Simulation summary

crystal & case & method & remark & result \\
\hline
amorphous InGaZnO$_4$ generated with a cooling rate of 270 K/ps & metal with a share of the trapped electrons at interstitial H (charge -1; with two electrons trapped on metals) & r2SCAN & such values missed their lab check; a learned potential made the glass; some sites include a lasting rearrangement of the glass; most sites are probably less stable than at charge +1 & size of the quadrupole coupling C_Q of ⁷¹Ga (mean over 8 sites where that is Ga) 18.7 MHz; size of the quadrupole coupling C_Q of ⁷¹Ga (lowest of 8 sites where that is Ga) 8.5 MHz; size of the quadrupole coupling C_Q of ⁷¹Ga (highest of 8 sites where that is Ga) 36.7 MHz; scatter (1σ) of the size of the quadrupole coupling C_Q of ⁷¹Ga (over 8 sites where that is Ga) 10.4 MHz \\
a-In–Ga–Zn–O with cation ratio In:Ga:Zn = 2:3:1 & metal with a share of the trapped electrons at an O vacancy (charge 0) & r2SCAN & such values missed their lab check; a learned potential made the glass & size of the quadrupole coupling C_Q of ⁷¹Ga (mean over 7 sites where that is Ga) 19.7 MHz; size of the quadrupole coupling C_Q of ⁷¹Ga (lowest of 7 sites where that is Ga) 5.4 MHz; size of the quadrupole coupling C_Q of ⁷¹Ga (highest of 7 sites where that is Ga) 40.1 MHz; scatter (1σ) of the size of the quadrupole coupling C_Q of ⁷¹Ga (over 7 sites where that is Ga) 11.4 MHz \\
amorphous Ga-Zn oxide (Ga:Zn = 2:1) & nearest metal to an H on metal at an O vacancy holding one H (charge +1) & HSE06 on r2SCAN geometries & such values missed their lab check; a learned potential made the glass; some sites include a lasting rearrangement of the glass & size of the quadrupole coupling C_Q of ⁷¹Ga (mean over 6 sites where that is Ga) 19.4 MHz; size of the quadrupole coupling C_Q of ⁷¹Ga (lowest of 6 sites where that is Ga) 14.4 MHz; size of the quadrupole coupling C_Q of ⁷¹Ga (highest of 6 sites where that is Ga) 21.7 MHz; scatter (1σ) of the size of the quadrupole coupling C_Q of ⁷¹Ga (over 6 sites where that is Ga) 2.8 MHz \\
amorphous In-Ga-Zn oxide (In:Ga:Zn = 1:3:6) & metal with a share of the trapped electrons at an O vacancy (charge 0) & HSE06 on r2SCAN geometries & such values missed their lab check; a learned potential made the glass; some sites may ionize in a larger cell; some sites include a lasting rearrangement of the glass & size of the quadrupole coupling C_Q of ⁷¹Ga (mean over 19 sites where that is Ga) 22.4 MHz; size of the quadrupole coupling C_Q of ⁷¹Ga (lowest of 19 sites where that is Ga) 5.7 MHz; size of the quadrupole coupling C_Q of ⁷¹Ga (highest of 19 sites where that is Ga) 58.2 MHz; scatter (1σ) of the size of the quadrupole coupling C_Q of ⁷¹Ga (over 19 sites where that is Ga) 11.4 MHz \\
a-In-Ga-O (cation ratio In:Ga = 1:1) & nearest metal to an H on metal at an O vacancy holding two H (charge +2) & HSE06 on r2SCAN geometries & such values missed their lab check; a learned potential made the glass; some sites aren't minima in HSE06 & size of the quadrupole coupling C_Q of ⁷¹Ga (mean over 4 sites where that is Ga) 20.4 MHz; size of the quadrupole coupling C_Q of ⁷¹Ga (lowest of 4 sites where that is Ga) 14.2 MHz; size of the quadrupole coupling C_Q of ⁷¹Ga (highest of 4 sites where that is Ga) 25.6 MHz; scatter (1σ) of the size of the quadrupole coupling C_Q of ⁷¹Ga (over 4 sites where that is Ga) 6.0 MHz \\
a-Ga-Zn-O (cation ratio Ga:Zn = 1:5) & metal with a share of the trapped electrons at an O vacancy (charge 0) & LAK on r2SCAN geometries & such values missed their lab check; a learned potential made the glass & size of the quadrupole coupling C_Q of ⁷¹Ga (mean over 4 sites where that is Ga) 15.1 MHz; size of the quadrupole coupling C_Q of ⁷¹Ga (lowest of 4 sites where that is Ga) 9.8 MHz; size of the quadrupole coupling C_Q of ⁷¹Ga (highest of 4 sites where that is Ga) 18.7 MHz; scatter (1σ) of the size of the quadrupole coupling C_Q of ⁷¹Ga (over 4 sites where that is Ga) 3.8 MHz \\
a-In–Ga–Zn–O with cation ratio In:Ga:Zn = 1:3:2 & nearest metal to an H on metal at an O vacancy holding one H (charge +1) & HSE06 on r2SCAN geometries & such values missed their lab check; a learned potential made the glass & size of the quadrupole coupling C_Q of ⁷¹Ga (mean over 14 sites where that is Ga) 18.9 MHz; size of the quadrupole coupling C_Q of ⁷¹Ga (lowest of 14 sites where that is Ga) 8.6 MHz; size of the quadrupole coupling C_Q of ⁷¹Ga (highest of 14 sites where that is Ga) 27.9 MHz; scatter (1σ) of the size of the quadrupole coupling C_Q of ⁷¹Ga (over 14 sites where that is Ga) 5.4 MHz; size of the quadrupole coupling C_Q of ⁷¹Ga (mean over the 10 sites where it's bonded to 3 O and 1 H) 18.8 MHz; size of the quadrupole coupling C_Q of ⁷¹Ga (mean over the 4 sites where it's bonded to 4 O and 1 H) 19.2 MHz \\
a-Ga-Zn-O (cation ratio Ga:Zn = 1:1) & metal with a share of the trapped electrons at interstitial H (charge -1; with two electrons trapped on metals) & r2SCAN & such values missed their lab check; a learned potential made the glass; some sites may ionize in a larger cell; most sites include a lasting rearrangement of the glass; most sites are probably less stable than at charge +1 & size of the quadrupole coupling C_Q of ⁷¹Ga (highest of 6 sites where that is Ga) 38.5 MHz; scatter (1σ) of the size of the quadrupole coupling C_Q of ⁷¹Ga (over 6 sites where that is Ga) 7.1 MHz \\
a-In-Ga-O (cation ratio In:Ga = 3:1) & nearest metal to an H on metal at an O vacancy holding one H (charge +1) & HSE06 on r2SCAN geometries & such values missed their lab check; a learned potential made the glass & size of the quadrupole coupling C_Q of ⁷¹Ga (mean over 7 sites where that is Ga) 15.6 MHz; size of the quadrupole coupling C_Q of ⁷¹Ga (lowest of 7 sites where that is Ga) 8.2 MHz; size of the quadrupole coupling C_Q of ⁷¹Ga (highest of 7 sites where that is Ga) 22.5 MHz; scatter (1σ) of the size of the quadrupole coupling C_Q of ⁷¹Ga (over 7 sites where that is Ga) 5.2 MHz \\
a-In–Ga–Zn–O with cation ratio In:Ga:Zn = 1:2:1 & metal with a share of the trapped electrons at an O vacancy holding one H (charge -1; with two electrons trapped on metals) & LAK on r2SCAN geometries & such values missed their lab check; a learned potential made the glass; some sites may ionize in a larger cell; some sites aren't minima in HSE06; some sites include a lasting rearrangement of the glass; most sites are probably less stable than at charge +1 & size of the quadrupole coupling C_Q of ⁷¹Ga (mean over 8 sites where that is Ga) 22.7 MHz; size of the quadrupole coupling C_Q of ⁷¹Ga (lowest of 8 sites where that is Ga) 9.7 MHz; size of the quadrupole coupling C_Q of ⁷¹Ga (highest of 8 sites where that is Ga) 33.3 MHz; scatter (1σ) of the size of the quadrupole coupling C_Q of ⁷¹Ga (over 8 sites where that is Ga) 8.1 MHz \\
amorphous In-Ga oxide (In:Ga = 1:2) & nearest metal to an H on metal at interstitial H (charge -1) & r2SCAN & such values missed their lab check; a learned potential made the glass; some sites include a lasting rearrangement of the glass; most sites probably have a lower form & size of the quadrupole coupling C_Q of ⁷¹Ga (mean over 4 sites where that is Ga) 20.3 MHz; size of the quadrupole coupling C_Q of ⁷¹Ga (lowest of 4 sites where that is Ga) 10.1 MHz; size of the quadrupole coupling C_Q of ⁷¹Ga (highest of 4 sites where that is Ga) 29.7 MHz; scatter (1σ) of the size of the quadrupole coupling C_Q of ⁷¹Ga (over 4 sites where that is Ga) 8.8 MHz \\
amorphous In-Ga-Zn oxide (In:Ga:Zn = 1:4:1) & metal with a share of the trapped electrons at an O vacancy holding one H (charge -1; with two electrons trapped on metals) & HSE06 on r2SCAN geometries & such values missed their lab check; a learned potential made the glass; some sites may ionize in a larger cell; some sites include a lasting rearrangement of the glass; most sites are probably less stable than at charge +1 & size of the quadrupole coupling C_Q of ⁷¹Ga (mean over 7 sites where that is Ga) 23.5 MHz; size of the quadrupole coupling C_Q of ⁷¹Ga (lowest of 7 sites where that is Ga) 13.8 MHz; size of the quadrupole coupling C_Q of ⁷¹Ga (highest of 7 sites where that is Ga) 45.0 MHz; scatter (1σ) of the size of the quadrupole coupling C_Q of ⁷¹Ga (over 7 sites where that is Ga) 10.8 MHz \\
a-Ga-Zn-O (cation ratio Ga:Zn = 5:1) & metal with a share of the trapped electrons at an O vacancy (charge 0) & r2SCAN & such values missed their lab check; a learned potential made the glass & size of the quadrupole coupling C_Q of ⁷¹Ga (mean over 14 sites where that is Ga) 22.9 MHz; size of the quadrupole coupling C_Q of ⁷¹Ga (lowest of 14 sites where that is Ga) 11.4 MHz; size of the quadrupole coupling C_Q of ⁷¹Ga (highest of 14 sites where that is Ga) 32.6 MHz; scatter (1σ) of the size of the quadrupole coupling C_Q of ⁷¹Ga (over 14 sites where that is Ga) 6.6 MHz; size of the quadrupole coupling C_Q of ⁷¹Ga (mean over the 11 sites where it's bonded to 3 O) 23.1 MHz; size of the quadrupole coupling C_Q of ⁷¹Ga (mean over the 3 sites where it's bonded to 4 O) 22.2 MHz \\
amorphous In-Ga-Zn oxide (In:Ga:Zn = 4:2:3) & nearest metal to an H on metal at an O vacancy holding one H (charge -1; with two electrons trapped on metals) & LAK on r2SCAN geometries & such values missed their lab check; a learned potential made the glass; some sites may ionize in a larger cell; some sites include a lasting rearrangement of the glass; most sites are probably less stable than at charge +1 & size of the quadrupole coupling C_Q of ⁷¹Ga (mean over 5 sites where that is Ga) 21.3 MHz; size of the quadrupole coupling C_Q of ⁷¹Ga (lowest of 5 sites where that is Ga) 16.0 MHz; size of the quadrupole coupling C_Q of ⁷¹Ga (highest of 5 sites where that is Ga) 25.9 MHz; scatter (1σ) of the size of the quadrupole coupling C_Q of ⁷¹Ga (over 5 sites where that is Ga) 4.4 MHz \\
a-In–Ga–Zn–O with cation ratio In:Ga:Zn = 5:1:3 & metal with a share of the trapped electrons at an O vacancy (charge 0) & HSE06 on r2SCAN geometries & such values missed their lab check; a learned potential made the glass & size of the quadrupole coupling C_Q of ⁷¹Ga (mean over 4 sites where that is Ga) 18.7 MHz; size of the quadrupole coupling C_Q of ⁷¹Ga (lowest of 4 sites where that is Ga) 13.3 MHz; size of the quadrupole coupling C_Q of ⁷¹Ga (highest of 4 sites where that is Ga) 28.0 MHz; scatter (1σ) of the size of the quadrupole coupling C_Q of ⁷¹Ga (over 4 sites where that is Ga) 6.6 MHz \\